First-principles data

With ωB97X-D3(BJ), we obtain for gaseous TaClBr4 (name: tetrabromochlorotantalum) a largest Br-Ta-Cl angle of 180 degrees.